Ga2Al5P4As3 (R3m), +0.5% biaxial strain in the (10-10) plane / DFT (r2SCAN) / volume 21.6 Å³ per atom